At the RPBE level, RuCo2PdSi8 (P4/mmm) shows a DOS near E$_F$ (about ±0.4 eV) of 0.343 states/eV per atom.